With SevenNet-0 (machine-learned potential), we obtain for iridium at the platinum position (Ir_{Pt}) (11-fold site) in Pt₅SnP (P4/mmm) (substituted fraction x = 1/20) a substitution energy of 0.27 eV.